compound; case; method; remark; change in transition-state energy from the clean surface, with both energies relative to the gas [eV]
the reaction RuO4* → RuO3* + O* on Ru(0001) precovered with 9.8 O per nm²; 1.02 nm² cell; r²SCAN+rVV10//rev-vdW-DF2; "the same calculation in rev-vdW-DF2 missed its lab check on clean surfaces' barriers; the saddle has no imaginary mode on a rigid slab; the layer rearranges into a higher form than its reference, and a lower one may exist; it binds differently on the clean surface; the clean surface's value is doubtful"; 2.46